Simulation summary

* AlHgSBr (space group Cm, no. 8): DFT (PBEsol) mean distance from the S site to its 3 nearest neighbours 2.314 Å
* Ta4ScHf (space group F-43m, no. 216): r²SCAN+rVV10+SOC volume 20.0 Å³ per atom